compound	symmetry	case	method	remark	result
Pd₂Au₂MoTe₅	C2/m	-	r2SCAN+rVV10	-	mean atomic volume 23 Å³/atom
Ga₃Al₁₀O₁₇	P1̄	-	r2SCAN	-	ΔH_f -2.9 eV atom⁻¹
Fe₂GeO₅	P4₂/mbc	-	HSE06	-	theoretical band-gap energy 3.6 eV
NaMnTe2	R-3m	-	r2SCAN	-	mean atomic volume 27 Å³/atom
Mn₄PtAl₂B₄O₁₂	I4̄2m	(301) surface plane	r2SCAN+U	may be polar	surface energy 1.1 J/m²
Zr₄V₃CrAs₄	Pmmm	(001) surface plane	r2SCAN	-	surface energy 1.7 J/m²
spinel CuV₂S₄	-	-	r2SCAN+rVV10	-	total magnetic moment per atom 0.4 μB/atom
WCu3As4	Cm	-	PET-MAD, harmonic, on a structure that the potential relaxed and DFT didn't	-	lowest zone-center optical phonon frequency (MLIP, imaginary shown as negative) 10 1/cm; MLIP highest zone-center phonon frequency without the non-analytical correction 285 1/cm; phonon ω_min over cell-doubling q (ML potential, < 0 if imaginary) 3 1/cm; largest imaginary phonon frequency from a machine-learning potential (given as negative, 0 if none) 0 1/cm; maximum phonon frequency (machine-learning potential) 289 1/cm; mean phonon frequency ⟨ω⟩ (MLIP) 159 1/cm